Calculated properties

rev-vdW-DF2 gives MnFe2Al3 in P4/mmm, No. 123 a net magnetic moment of 0.5 μB per atom.

BEEF-vdW predicts that Co3RuPd4Si4 in I-42m, No. 121 has a net magnetic moment of 0.2 μB per atom.

PBEsol gives Gd3PdRh5In3 in Imm2, No. 44 a net magnetic moment of 1.8 μB per atom.

PBEsol predicts that Sr2CoO3 in Immm, No. 71 (with the lattice vectors of Ca2CoO3) has a net magnetic moment of 0.2 μB per atom.